Simulation summary

According to r2SCAN, a (001) slab of Ti7O13 (C2/m) has a work function of 4.96 eV.

At the r2SCAN level, a (010) slab of Fe12CN2 (C2/c) shows a work function of 3.85 eV.

According to r2SCAN, the (010) surface of Ta5Zn (Cmmm) has a work function of 3.96 eV.

According to r2SCAN, a (011) slab of Zr6Ga2C (P2_1/c) has a work function of 3.97 eV.

According to r2SCAN+rVV10, a (111) slab of PtSbAs (Pbca) has a work function of 4.86 eV.

At the r2SCAN level, a (120) slab of NaGe (I4_1/a) shows a work function of 2.85 eV.

At the r2SCAN level, a (0001) slab of Zr2TaSn2C2 (P-3m1) shows a work function of 5.10 eV.

According to r2SCAN, a (110) slab of Mg2Ta2Mo3N8 (Cmcm) has a work function of 4.16 eV.

At the r2SCAN level, a (010) slab of WAlSi (Fdd2) shows a work function of 4.41 eV.

At the r2SCAN level, a (100) slab of CuHg (P4/nmm) shows a work function of 4.17 eV.

At the r2SCAN level, a (110) slab of AgPt2O6 (P4_2/mnm) shows a work function of 7.03 eV.

At the r2SCAN level, a (001) slab of HfTi4N4 (I4/m) shows a work function of 2.80 eV.

According to r2SCAN, a (110) slab of half-Heusler MnAuSn has a work function of 4.52 eV.

At the r2SCAN level, a (311) slab of Zr6Al2N (Fm-3m) shows a work function of 3.59 eV.

According to r2SCAN+rVV10, a (100) slab of CoTe3 (P2_1/c) has a work function of 4.94 eV.

At the r2SCAN level, a (021) slab of ZrGe2 (Cmcm) shows a work function of 4.67 eV.

At the r2SCAN level, a (10-1) slab of IrCu2Zn (C2/m) shows a work function of 4.99 eV.

At the r2SCAN level, a (11-22) slab of Sc2Ti6TaN9 (P-31m) shows a work function of 2.50 eV.

At the r2SCAN level, a (10-12) slab of HfTi2N3 (P6_3/mmc) shows a work function of 3.54 eV.

According to PBEsol, a (010) slab of Pd5Au4Al (Cmmm) has a work function of 5.39 eV.

At the r2SCAN level, a (001) slab of TiTa2Bi (P4/nmm) shows a work function of 4.14 eV.

At the r2SCAN level, a (100) slab of NiCu17P9 (I-4m2) (spin-unpolarized) shows a work function of 4.75 eV.

According to r2SCAN, the (001) surface of Ba2PdPt (P21/m) has a work function of 2.04 eV.

According to r2SCAN, a (010) slab of CoAl3 (Pnma) (spin-unpolarized) has a work function of 3.69 eV.

According to PBEsol, the (01-16) surface of Ac3O4 (P-3m1) has a work function of 2.36 eV.

According to r2SCAN, the (001) surface of Y7BiN7 (P4/mmm) has a work function of 3.78 eV.

According to r2SCAN, a (111) slab of Pt2NiAl (P4/mmm) has a work function of 4.97 eV.

According to r2SCAN, a (10-14) slab of PdAg (R-3m) has a work function of 4.81 eV.

At the r2SCAN+rVV10 level, a (021) slab of Cu3Ti-type Cu3Sn shows a work function of 4.53 eV.

At the r2SCAN+rVV10 level, a (010) slab of NiNb7S16 (P2/m) shows a work function of 6.00 eV.

At the PBEsol level, a (01-12) slab of hR24-WB3 shows a work function of 5.42 eV.

At the PBEsol level, the (10-12) surface of ThRuInH2 (P63/mmc) shows a work function of 3.81 eV.